DFT results

We ran DFT-PBEsol on the (001) surface of WSTe (F-43m) (5.1 Å film) and found that its density of states within about 0.2 eV of the Fermi level is 0.868 states/eV per atom. We ran r²SCAN+D3(BJ) on rhombohedral CaPdCuZn (R3m, No. 160) and found that its density of states within about 0.2 eV of the Fermi level is 0.382 states/eV per atom and its mean Fermi velocity is 8.150 10⁵ m/s. We ran DFT-PBEsol on the (001) surface of LaPdGe2 (Cmcm) (6.6 Å film) and found that its density of states within about 0.2 eV of the Fermi level is 0.852 states/eV per atom. When the (110) surface plane of tetragonal IrRhNi2Al4 (P4/mmm, No. 123) (6.2 Å thick layer) is calculated with N12 (remark: doubtful), the density of states within about 0.2 eV of the Fermi level is 0.496 states/eV per atom. When the (10-10) surface plane of hexagonal HfOsAs (P-62m, No. 189) (5.6 Å thick layer) is calculated with DFT-r2SCAN, the density of states within about 0.2 eV of the Fermi level is 0.568 states/eV per atom. When hexagonal close-packed barium metal is calculated with MS-PBEl, the density of states within about 0.2 eV of the Fermi level is 1.703 states/eV per atom and the mean Fermi velocity is 2.452 10⁵ m/s. We ran DFT-r2SCAN on the (110) surface of VNiGa (I4mm) (3.8 Å film) and found that its density of states within about 0.2 eV of the Fermi level is 0.984 states/eV per atom. We ran rMS-RPBEl on orthorhombic Cu2InSn (Pmmn, No. 59) and found that its density of states within about 0.2 eV of the Fermi level is 0.336 states/eV per atom. When the (100) surface plane of orthorhombic MgPtPd4 (Cmmm, No. 65) (3.9 Å thick layer) is calculated with HISS, the density of states within about 0.2 eV of the Fermi level is 0.432 states/eV per atom. When the (100) surface plane of orthorhombic TiV2WN2 (Imm2, No. 44) (5.9 Å thick layer) is calculated with DFT-HSE06, the density of states within about 0.2 eV of the Fermi level is 0.483 states/eV per atom. We ran DFT (LDA) on rhombohedral Lu2PbCl2 (R-3m, No. 166) and found that its density of states within about 0.2 eV of the Fermi level is 0.205 states/eV per atom. We ran MVS on the (10-10) surface plane of trigonal Fe2Co3Ge (P-3m1, No. 164) (13.8 Å thick layer) and found that its density of states within about 0.2 eV of the Fermi level is 0.420 states/eV per atom, its spin polarisation near the Fermi level is -29.97 % and its largest spin moment on one atom is 3.098 μB. When the (110) surface plane of cubic HfPtCuIn (F-43m, No. 216) (4.6 Å thick layer) is calculated with HSEsol+SOC, the density of states within about 0.2 eV of the Fermi level is 0.526 states/eV per atom. When the (100) surface plane of tetragonal Ti2Nb5Mo (I4/mmm, No. 139) (9.1 Å thick layer) is calculated with DFT-r2SCAN, the density of states within about 0.2 eV of the Fermi level is 1.373 states/eV per atom. We ran DFT-HSE06 on the (100) surface plane of tetragonal CaRuNiSi2 (I-4m2, No. 119) (5.9 Å thick layer) and found that its density of states within about 0.2 eV of the Fermi level is 0.424 states/eV per atom. When the (001) surface plane of monoclinic In2Te (C2/m, No. 12) (12.4 Å thick layer) is calculated with mBEEF, the density of states within about 0.2 eV of the Fermi level is 0.234 states/eV per atom. We ran HSE12s on monoclinic FeCo3Ni2 (C2/m, No. 12) and found that its density of states within about 0.2 eV of the Fermi level is 0.283 states/eV per atom, its spin polarisation near the Fermi level is -33.19 % and its largest spin moment on one atom is 3.345 μB. We ran DFT-r2SCAN on the (110) surface plane of monoclinic Ba2Sr8Mg (C2/m, No. 12) (18.2 Å thick layer) and found that its density of states within about 0.2 eV of the Fermi level is 1.351 states/eV per atom. We ran DFT-r2SCAN on the (010) surface of PtNiZn3 (C2/c) (13.6 Å film) and found that its density of states within about 0.2 eV of the Fermi level is 0.291 states/eV per atom. We ran DFT-HSE06 on the (101) surface plane of tetragonal CaZn4Al2 (I4/mmm, No. 139) (4.1 Å thick layer) and found that its density of states within about 0.2 eV of the Fermi level is 0.447 states/eV per atom. When a (110) film of TiMo2 (about 11 Å thick, with Al for the outermost Ti) is calculated with DFT-r2SCAN, the density of states within about 0.2 eV of the Fermi level is 0.862 states/eV per atom. We ran DFT-PBEsol on the (100) surface plane of tetragonal ErPdAsP (P4/nmm, No. 129) (3.9 Å thick layer) (remark: doubtful) and found that its density of states within about 0.2 eV of the Fermi level is 1.950 states/eV per atom. We ran optB88-vdW on the (11-20) surface plane of trigonal WCuAl (P3_112, No. 151) (8.8 Å thick layer) and found that its density of states within about 0.2 eV of the Fermi level is 0.759 states/eV per atom. When the (11-20) surface plane of trigonal discandium carbide (P-3m1, No. 164) (6.6 Å thick layer) is calculated with HSEsol, the density of states within about 0.2 eV of the Fermi level is 0.341 states/eV per atom.